PBEsol+D3(BJ) gives a nanosheet of Sn3S5Se (No. 8) (1 layer) (remark: doubtful) an E_vac − E_CBM of 5.1 eV. rev-vdW-DF2 gives a Nb-on-Mo substitution (Nb(Mo)) in PtMoTe4 (No. 187) (1 in 4) a mean density of states in a window of roughly ±0.4 eV centred on EF of 0.460 states/eV per atom. PBE gives a neutral Si monovacancy (V(Si)) (site 3 of 5) in ordered Sn0.375Si0.625 (No. 160) (32-atom cell, Si-rich) a formation energy E_f of 1.7 eV. PBE predicts that NiPdPt2Co4O8 (C2/m) has a volume per atom of 10 Å3/atom. PBEsol predicts that GaScO3 (No. 148) has an E_f of -2.7 eV per atom. revPBE predicts that PtNiGeSi (P4mm) has a mean density of states in a window of roughly ±0.2 eV centred on EF of 0.286 states/eV per atom and a Fermi-surface average of vF of 5.921 10⁵ m/s. LDA gives Co3Ni2Si10 (C2/m) a mean density of states in a window of roughly ±0.4 eV centred on EF of 0.207 states/eV per atom. WC predicts that B2 AlCo(110) surface (5.9 Å film) (remark: doubtful: it includes the strain energy of another functional's geometry) has an E_surf of 2.4 J/m².